crystal	symmetry	functional	enthalpy of formation [eV/atom]
In6PAs5	P-4m2	PBEsol	-0.2